compound	case	theory	remark	result
amorphous indium gallium zinc oxide with an atomic ratio of In:Ga:Zn = 2:1:2	O atom (bonded to 1 In, 1 Ga and 2 Zn at 1.83 to 2.25 Å), defect-free, quenched sample 3	r2SCAN meta-GGA	such values missed their lab check; a learned potential made the glass	quadrupole coupling C_Q of ¹⁷O -2.51 MHz; field-gradient asymmetry η 0.66
low-density a-InGaZnO₄ model with ρ = 5.53 g·cm⁻³	O atom (bonded to 1 Ga and 2 Zn; 3.69 Å from the defect) at interstitial H (charge -1; as a hydroxyl; nearest metals Zn at 2.5 Å, Zn at 2.5 Å, Zn at 2.7 Å, Zn at 3.2 Å and Zn at 3.6 Å)	r2SCAN meta-GGA	such values missed their lab check; a learned potential made the glass; it may ionize in a larger cell; metals trap two of the electrons, and in HSE06 such forms are almost never as stable as charge +1; includes a lasting rearrangement of the glass	quadrupole coupling C_Q of ¹⁷O 4.93 MHz; field-gradient asymmetry η 0.58
amorphous ternary oxide containing gallium and zinc in a mole ratio of 1 to 5	O atom (of a hydroxyl; neighbours Zn at 1.93 Å (which has 4 O), Zn at 2.06 Å (4 O); H at 0.988 Å; 0.99 Å from the defect) at interstitial H (charge -1; as a hydroxyl; nearest metals Zn at 2.4 Å, Zn at 2.4 Å, Zn at 2.6 Å, Zn at 2.6 Å and Zn at 3.3 Å)	r2SCAN meta-GGA	such values missed their lab check; a learned potential made the glass; it may ionize in a larger cell; metals trap two of the electrons, and in HSE06 such forms are almost never as stable as charge +1; includes a lasting rearrangement of the glass	quadrupole coupling C_Q of ¹⁷O -4.62 MHz; field-gradient asymmetry η 0.56
amorphous In-Ga-Zn oxide (In:Ga:Zn = 2:2:1)	O atom (bonded to 2 Ga and 1 Zn; 2.87 Å from the defect) at interstitial H (charge -1; as H on metal; nearest metals Ga at 1.8 Å, Zn at 1.9 Å, In at 2.0 Å, Ga at 3.3 Å and Zn at 3.7 Å)	r2SCAN meta-GGA	such values missed their lab check; a learned potential made the glass; usually not the lowest form at this charge	quadrupole coupling C_Q of ¹⁷O 5.09 MHz; field-gradient asymmetry η 0.21
amorphous indium gallium zinc oxide with an atomic ratio of In:Ga:Zn = 2:1:1	O atom (bonded to 2 In and 2 Zn; 3.82 Å from the defect) at interstitial H (charge +1; as a hydroxyl; nearest metals Zn at 2.2 Å, Ga at 2.4 Å, Zn at 2.4 Å, In at 2.6 Å and In at 2.8 Å)	HSE06 on r2SCAN geometries	such values missed their lab check; a learned potential made the glass	quadrupole coupling C_Q of ¹⁷O 1.09 MHz
amorphous ternary oxide containing gallium and zinc in a mole ratio of 1 to 2	O atom (bonded to 1 Ga and 3 Zn at 1.88 to 2.18 Å), defect-free, quenched sample 1	r2SCAN with semicore states	such values missed their lab check; a learned potential made the glass	quadrupole coupling C_Q of ¹⁷O -2.33 MHz
amorphous indium gallium zinc oxide with an atomic ratio of In:Ga:Zn = 1:1:4	O atom (bonded to 1 In, 1 Ga and 2 Zn at 1.82 to 2.53 Å), defect-free, quenched sample 4	HSE06 on r2SCAN geometries	such values missed their lab check; a learned potential made the glass	quadrupole coupling C_Q of ¹⁷O -3.76 MHz
amorphous indium gallium zinc oxide with an atomic ratio of In:Ga:Zn = 4:1:1	O atom (bonded to 2 In and 1 Ga; 2.57 Å from the defect) at an O vacancy holding one H (charge +1; as H on metal; the missing O was bonded to 3 In and 1 Zn; nearest metals In at 2.0 Å, In at 2.2 Å, Zn at 2.3 Å, In at 2.4 Å and Zn at 3.2 Å)	r2SCAN meta-GGA	such values missed their lab check; a learned potential made the glass	quadrupole coupling C_Q of ¹⁷O 5.05 MHz; field-gradient asymmetry η 0.78
amorphous In-Zn oxide (In:Zn = 1:2)	O atom (bonded to 3 In and 1 Zn; 3.27 Å from the defect) at an O vacancy (charge +2; the missing O was bonded to 4 In; nearest metals In at 2.1 Å, In at 2.2 Å, In at 2.4 Å, In at 2.8 Å and Zn at 3.0 Å)	HSE06 on r2SCAN geometries	such values missed their lab check; a learned potential made the glass; includes a lasting rearrangement of the glass	quadrupole coupling C_Q of ¹⁷O 2.78 MHz
amorphous ternary oxide containing indium and zinc in a mole ratio of 2 to 1	O atom (bonded to 4 In at 2.12 to 2.27 Å), defect-free, quenched sample 1	r2SCAN meta-GGA	such values missed their lab check; a learned potential made the glass	quadrupole coupling C_Q of ¹⁷O 1.88 MHz; field-gradient asymmetry η 0.57
amorphous indium gallium zinc oxide with an atomic ratio of In:Ga:Zn = 1:2:1	O atom (bonded to 1 In and 2 Ga at 1.86 to 2.19 Å), defect-free, quenched sample 1	LAK on r2SCAN geometries	such values missed their lab check; a learned potential made the glass	quadrupole coupling C_Q of ¹⁷O 4.46 MHz
amorphous Ga₂O₃ (a-Ga₂O₃)	O atom (neighbours Ga at 1.82 Å (which has 4 O), Ga at 1.84 Å (4 O), Ga at 2.04 Å (4 O); 2.53 Å from the defect) at an O vacancy holding two H (charge 0; as two H on metals; the missing O was bonded to 3 Ga; nearest metals Ga at 1.8 Å, Ga at 1.8 Å, Ga at 2.5 Å, Ga at 3.1 Å and Ga at 3.5 Å)	HSE06 on r2SCAN geometries	such values missed their lab check; a learned potential made the glass	quadrupole coupling C_Q of ¹⁷O 5.71 MHz; field-gradient asymmetry η 0.73
amorphous indium gallium zinc oxide with an atomic ratio of In:Ga:Zn = 1:1:2	O atom (bonded to 2 In and 1 Ga; 3.30 Å from the defect) at interstitial H (charge -1; as a hydroxyl; nearest metals Ga at 2.5 Å, Zn at 2.8 Å, In at 2.9 Å, Ga at 3.0 Å and Zn at 3.3 Å)	r2SCAN meta-GGA	such values missed their lab check; a learned potential made the glass; metals trap two of the electrons, and in HSE06 such forms are almost never as stable as charge +1; includes a lasting rearrangement of the glass	quadrupole coupling C_Q of ¹⁷O 5.47 MHz; field-gradient asymmetry η 0.63
amorphous indium gallium zinc oxide with an atomic ratio of In:Ga:Zn = 3:1:2	O atom (bonded to 2 In and 2 Zn; 3.47 Å from the defect) at interstitial H (charge -1; as H on metal; nearest metals Ga at 1.6 Å, In at 2.2 Å, Zn at 3.2 Å, Zn at 3.3 Å and Zn at 3.3 Å)	LAK on r2SCAN geometries	such values missed their lab check; a learned potential made the glass; usually not the lowest form at this charge	quadrupole coupling C_Q of ¹⁷O -2.19 MHz
amorphous indium gallium zinc oxide with an atomic ratio of In:Ga:Zn = 1:3:2	O atom (bonded to 1 In, 1 Ga and 2 Zn at 1.89 to 2.23 Å), defect-free, quenched sample 7	r2SCAN meta-GGA	such values missed their lab check; a learned potential made the glass	quadrupole coupling C_Q of ¹⁷O 3.03 MHz; field-gradient asymmetry η 0.64
amorphous indium gallium zinc oxide with an atomic ratio of In:Ga:Zn = 4:2:3	O atom (bonded to 1 In and 2 Ga; 3.28 Å from the defect) at an O vacancy (charge 0; the missing O was bonded to 2 In and 2 Ga; nearest metals Ga at 1.5 Å, Ga at 1.9 Å, In at 2.4 Å, In at 2.5 Å and Zn at 3.5 Å)	r2SCAN meta-GGA	such values missed their lab check; a learned potential made the glass; it may ionize in a larger cell	quadrupole coupling C_Q of ¹⁷O 5.64 MHz; field-gradient asymmetry η 0.01